Computed values

the reaction Ru(acac)2(CO)2* → Ru(CH3C(O)CHC(CH2)O)(acac)(CO)2* + H* on Ru(10-15) precovered with 8.9 H per nm² (1.69 nm² cell, acac: acetylacetonate) was studied in RPBE//rev-vdW-DF2 (remark: any barrier to entering the layer is left out), where its TS energy vs. gas-phase reactant equals 2.35 eV. HCOOH(a) → HCO(a) + OH(a) on Mo(321) precovered with 3.0 × 10¹⁴ (CH3)3CN/cm² (slab cell with a surface area of 1.67 nm²) was studied in rev-vdW-DF2 (remark: this method missed its lab check on clean surfaces' barriers; the layer has a lower arrangement that the search missed; counts from the reactant's rearranged layer; the top may be too high, as its layer is in a higher form than the reactant's; the search may have missed a lower arrangement of the layer; any barrier to entering the layer is left out), where its TS energy vs. gas-phase reactant equals -1.03 eV. Within r2SCAN+rVV10//rev-vdW-DF2, the reaction (CH3)2NNH2* → CH3N(CH2)NH2* + H* on Rh(111) precovered with 3.0 CH2CHCH2 per nm² (1.01 nm² cell) (remark: the same calculation in rev-vdW-DF2 missed its lab check on clean surfaces' barriers; the barrier may be too high, as the path starts above the reactants' lowest state; the layer rearranges into a higher form than its reference, and a lower one may exist; any barrier to entering the layer is left out; the slab's lower magnetic state isn't used) is found to have a TS energy vs. gas-phase reactant of -0.21 eV. HCHO* → HCO* + H* on Ir(111) precovered with 7.8 Cl/nm² (slab cell with a surface area of 1.03 nm²) was studied in RPBE//rev-vdW-DF2 (remark: the layer rearranges into a higher form than its reference, and a lower one may exist; the search may have missed a lower arrangement of the layer; any barrier to entering the layer is left out), where its TS energy vs. gas-phase reactant equals 1.04 eV. Within r2SCAN+rVV10//rev-vdW-DF2, the reaction Co(Me-amd)2* → Co(Me-amd)* + Me-amd* on Si-terminated CoSi2(111) precovered with 6.1 Co per nm² (1.49 nm² cell, Me-amd: N,N'-dimethylacetamidinate) (remark: the same calculation in rev-vdW-DF2 missed its lab check on clean surfaces' barriers; the barrier may be too high, as the path starts above the reactants' lowest state; DFT didn't follow the whole path; may be bound too weakly, as this method favours another spin) is found to have a TS energy vs. gas-phase reactant of -3.67 eV. Within RPBE//rev-vdW-DF2, the reaction Si2H6* → SiH3SiH2* + H* on Si-terminated PtSi(011) (axes b < a < c) precovered with 3.8 CH3 per nm² (1.58 nm² cell) (remark: any barrier to entering the layer is left out) is found to have a TS energy vs. gas-phase reactant of 0.62 eV. the reaction Mo(N(CH3)2)4* → Mo(CH3NCH2)(N(CH3)2)3* + H* on Si-terminated tetragonal MoSi2(112) precovered with 4.8 H per nm² (slab cell with a surface area of 1.65 nm²) was studied in r2SCAN+rVV10//rev-vdW-DF2 (remark: the same calculation in rev-vdW-DF2 missed its lab check on clean surfaces' barriers; the surface itself rearranges; any barrier to entering the layer is left out), where its TS energy vs. gas-phase reactant equals -2.59 eV. the reaction Cu(hfac)(cod)* → Cu(hfac)* + cod* on Al-terminated θ-CuAl2(001) precovered with 1.6 hfac per nm² (1.83 nm² cell, cod: 1,5-cyclooctadiene, hfac: hexafluoroacetylacetonate) was studied in optB88-vdW//rev-vdW-DF2 (remark: the same calculation in rev-vdW-DF2 missed its lab check on clean surfaces' barriers; the barrier may be far too high, as the path may not begin at the reactant's lowest pose; the surface itself rearranges; the layer rearranges into a higher form than its reference, and a lower one may exist; further bonds break past the saddle), where its TS energy vs. gas-phase reactant equals -1.76 eV.